Simulation summary

According to DD-RSH-CAM, Mg incorporated on the Ti sublattice in rhombohedral TiBaO3 (R3m) (remark: this charge state isn't settled) has a distance between Mg and its nearest neighbor O in the +2 charge state of 1.94 Å and a displacement of Mg from the lattice site in charge state +2 of 0.35 Å.